compound  space group  case  theory  remark  result
InBN2  I-42d, No. 122  C substitutional on N (C_N), 1 of 16 replaced  DFT-r2SCAN  -  net spin moment of the cell 1 μB; largest spin moment on one atom 0.301 μB
La3NiSn  P63/mmc  (10-10) surface, 19.2 Å film  DFT-HSE06  -  calculated band gap 0.0 eV
Pd12AgSn3  P4/mmm  -  optPBE-vdW  -  density of states within about 0.4 eV of the Fermi level 0.700 states/eV per atom
SrRuSi3  I4mm  -  DFT-PBEsol  -  density of states within about 0.2 eV of the Fermi level 0.464 states/eV per atom; shear modulus (Hill average) 38.29 GPa; Young's modulus (Hill average) 102.7 GPa; elastic constant C11 124.7 GPa; elastic constant C12 95.47 GPa; elastic constant C13 88.42 GPa
Zn7Al  C2/m, No. 12  neutral Zn vacancy (V_Zn) (next to 12 Zn), 32 atoms/cell  DFT-r2SCAN  -  density of states within about 0.4 eV of the Fermi level 0.307 states/eV per atom
Ni2SnSb  Pbcm, No. 57  -  PET-OMat-S (machine-learned potential)  -  shear modulus (Hill average) 46.61 GPa; Young's modulus (Hill average) 123.0 GPa; Poisson's ratio (Hill average) 0.319; longitudinal speed of sound in a polycrystal 4.529 km/s; transverse speed of sound in a polycrystal 2.336 km/s; elastic Debye temperature 300.6 K
TiAu8  I4/mmm, No. 139  Cu substitutional on Au (Cu_Au) (next to 11 Au and 1 Ti), 1 of 24 replaced  r²SCAN+SOC  doubtful: it includes the strain energy of another functional's geometry  substitution energy 0.0 eV
K2LiSb  Cmcm, No. 63  neutral K vacancy (V_K), relative to the pure elements, supercell of 32 atoms  DFT-r2SCAN  -  formation energy 1.8 eV
U2Pd2Sn  P4/mbm, No. 127  (1 0 0) surface, t_film = 11.2 Å  DFT-PBEsol  -  magnetic moment 1.0 μB per atom
Bi4Sb2Se4Te5  Cm, No. 8  -  rVV10  without LO-TO splitting  highest zone-center phonon 161 cm⁻¹
InAl5Te3Se3  Cm, No. 8  -  rev-vdW-DF2  -  volume 29 Å³ per atom
Pt2Ge  P31m, No. 157  -  BEEF-vdW  -  density of states within about 0.4 eV of the Fermi level 0.245 states/eV per atom
Zn4S3Te  R3m, No. 160  neutral S vacancy (V_S) (site 1 of 3), relative to the pure elements, supercell of 32 atoms  SCAN+rVV10  doubtful: it includes the strain energy of another functional's geometry  formation energy 4.3 eV
SnF3  Fm-3m, No. 225  (0 0 1) surface, t_film = 13.0 Å  DFT-r2SCAN  -  ionization energy 7.6 eV
Hg2ZnS3  C2  -  HSE06+D3(BJ)  -  calculated widest gap near the Fermi level 2.456 eV; calculated gap between filled and empty levels 2.456 eV
Ti2NbGe2  P4/mbm, No. 127  (1 0 0) surface, t_film = 10.2 Å  DFT-r2SCAN  -  mean distance to the nearest neighbour 2.589 Å; distance between the film's outermost nuclei 8.880 Å; shortest distance between two atoms 2.539 Å